First-principles data

WCs₂Cl₂F₄ (C2/m) was studied in r²SCAN+U+rVV10, where its mean electron mass equals 25.00 m_e. Within r2SCAN, Mg₂₃La₆Te (Fm3̄m) is found to have an absorption of a small sphere in water (400 to 700 nm) of 20 μm²/μm³ and an absorption of a small sphere in water (700 to 1350 nm) of 3.9 μm²/μm³.